First-principles data

## α-cristobalite SiO₂(101) with a single-silanol density of 4.9 nm⁻², reaction Zr-O-H* + GaMe3 → Zr-O-GaMe2* + CH4 (next cycle's ligand exchange; following O-H* + ZrCl4 → O-ZrCl3* + HCl and then O-ZrCl3* + H2O → O-ZrCl2(OH)* + HCl and then O-ZrCl2(OH)* + H2O → O-ZrCl(OH)2* + HCl and then O-ZrCl(OH)2* + H2O → O-Zr(OH)3* + HCl; the grafted Zr is bonded to one O and one OH of the surface), cell area 1.63 nm²
r²SCAN+rVV10 results
E_HOMO (slab, vs. vacuum, before reaction): -7.67 eV
slab LUMO energy relative to vacuum before the reaction step: -1.26 eV
change in outward dipole moment per cell from the initial surface to the transition state: 0.01 e Å

## Ge(110), with one F on each top Ge atom, etch step (*Ge)(*GeF)GeF2 + HCl(g) → (*Ge)GeClF2 + *GeHF (HCl breaking the Ge-Ge chain bond; once the site has reacted with 1 F2), 1.36 nm² cell
r²SCAN+rVV10 results
remark: its k-points omit Γ, so the gap may be too wide
HOMO level of the slab before the etch step (E_vac = 0): -7.65 eV
lowest unoccupied level of the slab relative to the vacuum level before reaction: -5.65 eV